DFT results

* (Al,Gd):ZrO$_{2}$, tetragonal P42/nmc, 6.25% Al plus 6.25% Gd cation-site substitution with compensating vacancies on 3.12% of O sites, stress-free, one quasi-random Zr28Al2Gd2O62 cell: GGA-PBEsol (remark: the same calculation in r2SCAN+rVV10 missed its lab check; a more distorted form of the stress-free polar phase is lower) energy referenced to the polar Pca21 structure -58.8 meV per formula unit
* monoclinic P21/c HfO$_{2}$ co-doped with Gd (6.25%) and Ta (6.25%) on the cation sublattice, stress-free, one quasi-random Hf28Gd2Ta2O64 cell: GGA-PBEsol (remark: not checked against measurements) energy referenced to the polar Pca21 structure -51.1 meV per formula unit
* tetragonal P42/nmc HfO$_{2}$ with N occupying 6.25% of anion sites and compensating V_O on 3.12% of O sites, stress-free, Hf32O58N4 cell: DFT-LDA (remark: the same calculation in r2SCAN+rVV10 missed its lab check; the tetragonal cell is distorted, and is tetragonal only on average) energy referenced to the polar Pca21 structure 9.1 meV per formula unit
* non-polar orthorhombic (Pbcn) Hf0.5Zr0.5O2 with Al on 3.12% of the cation sites and Ta on 3.12% of the cation sites, stress-free, one quasi-random Hf15Zr15AlTaO64 cell: HSE06 on r2SCAN+rVV10 geometries (remark: not checked against measurements) energy referenced to the polar Pca21 structure -0.9 meV per formula unit